{"compound": "180° domain wall on (110) in polar orthorhombic (Pca21) ZrO2", "system": "a twin that exchanges a and b, by the operation (b,a,-c)", "method": "LDA on r²SCAN+rVV10 geometries", "remark": "not checked against measurements", "σ_DW [mJ/m²]": 498.4, "wall-migration barrier for the entire wall advancing one step, each O staying in its own cation tetrahedron [mJ/m²]": 17.8}
{"compound": "the 180° domain wall on (010) in polar orthorhombic (Pca21) Hf0.5Zr0.5O2", "system": "with the tetragonal pattern kept and the polar layers shifted by half a cell, cations ordered in planes that alternate along a", "method": "LDA on r²SCAN+rVV10 geometries", "remark": "not checked against measurements", "σ_DW [mJ/m²]": 344.2, "wall-migration barrier for the entire wall advancing one step, each O staying in its own cation tetrahedron [mJ/m²]": 95.9}
{"compound": "w-Zn0.833Be0.167O with a 180° domain wall on (11-20)", "system": "a-plane (armchair) inversion domain boundary, one random occupation of 240 lattice sites", "method": "HSE06 on r²SCAN+rVV10 geometries", "remark": "not checked against measurements", "σ_DW [mJ/m²]": 191, "mean E_b for domain wall motion by one step, wall kept flat [mJ/m²]": 160}
{"compound": "180° domain wall on (010) in polar orthorhombic (Pca21) Zr0.875Ti0.125O2", "system": "tetragonal distortion pattern reversed across the wall, polar layers aligned, Pbca-like at the wall, single random configuration of 168 sites", "method": "r²SCAN on r²SCAN+rVV10 geometries", "remark": "not checked against measurements", "σ_DW [mJ/m²]": 12, "mean energy barrier for flat domain-wall motion by one step, with O passing through the cation plane [mJ/m²]": 183}
{"compound": "180° domain wall on (010) in polar orthorhombic (Pca21) Zr0.929Ti0.071O2", "system": "tetragonal distortion pattern reversed across the wall, polar layers aligned, Pbca-like at the wall, single random configuration of 168 sites", "method": "r²SCAN on r²SCAN+rVV10 geometries", "remark": "not checked against measurements", "σ_DW [mJ/m²]": -1}